First-principles data

Formula, Symmetry, System, Functional, Remark, Surface energy σ [J/m2], measured
Bi3Sc3Mo2Se13(0001) surface, P312, -, r2SCAN+rVV10, -, 0.14, -
YHf2Ir2, I4/mmm, (001) surface, r2SCAN meta-GGA, -, 1.57, -
PdIn2I8(221) surface, C2/m, -, r2SCAN+rVV10, -, 0.16, -
keithconnite (Pd20Te7), -, (2-1-13) surface plane, r2SCAN meta-GGA, -, 0.92, -
InBr (indium(I) bromide), Cmcm, (201) surface plane, r2SCAN+rVV10, -, 0.24, -
ordered In0.5Al0.5Sb(001) surface, P-4m2, -, r2SCAN+rVV10, -, 0.78, -
Ti6Sn2O(0001) surface, P-3m1, -, r2SCAN meta-GGA, -, 1.45, -
BaAcS2(10-17) surface, R-3m, -, r2SCAN meta-GGA, -, 0.65, -
Si4BC4P, R3m, (0001) surface, r2SCAN meta-GGA, may be polar, 3.17, -
TaNi4Be(10-11) surface, R3m, no spin, r2SCAN meta-GGA, -, 2.54, -
PbLa2Se4(112) surface, I-42d, -, r2SCAN+rVV10, -, 0.66, -
La2Al3Si3, P3m1, (01-12) surface, r2SCAN meta-GGA, -, 0.89, -
Tl3VO4 (thallium(I) orthovanadate), Imm2, (110) surface plane, r2SCAN+rVV10, -, 0.40, -
CaPaSb2, P4/mmm, (110) surface, r2SCAN meta-GGA, -, 0.57, -
Ti2FeAl3(21-31) surface, R-3m, -, r2SCAN meta-GGA, -, 1.91, -
CaO (calcia), I4/m, (100) surface plane, r2SCAN meta-GGA, -, 0.39, CaO (Fm-3m): mean surface energy 1.31 J/m² (heat of solution)
LiZn5Ti12O30(010) surface, Cm, -, r2SCAN meta-GGA, -, 0.88, -
BaSnS3(111) surface, Pnma, -, r2SCAN+rVV10, -, 0.60, -
Ac3Bi2, R-3m, (01-15) surface, optB86b-vdW, -, 0.57, -
Pb2AlTaO6(100) surface, Fm-3m, -, r2SCAN meta-GGA, -, 0.91, -
Zn3GaO4(112) surface, I-42m, -, r2SCAN meta-GGA, -, 0.60, -
defect chalcopyrite cadmium aluminum selenide(211) surface, -, -, r2SCAN+rVV10, -, 0.69, -
HfTaMn4(10-10) surface, P-6m2, -, r2SCAN meta-GGA, -, 2.30, -
ε-NbN, P63/mmc, (10-11) surface, r2SCAN meta-GGA, -, 1.54, -